IrPt2B2 (space group C2/m)
functional: optB86b-vdW
remark: doubtful: it includes the strain energy of another functional's geometry
formation energy: -0.15 eV/atom